Compound	Space group	Case	Theory	Largest atomic spin magnetic moment [μB]
Nd2FeCoO6	P4/mmm	at 15 GPa	DFT-PBEsol	2.899